Crystal  Space group  Case  Theory  Remark  on-site magnetic moment of the Mn point defect, component along the net moment of the supercell [Bohr magnetons]
NiAl  Pm-3m  Mn on Ni's site  RPBE  it's magnetic in only some functionals  2.46
Nb (niobium metal)  Im-3m, no. 229  Mn(Nb) center  RPBE  it's magnetic in only some functionals  2.54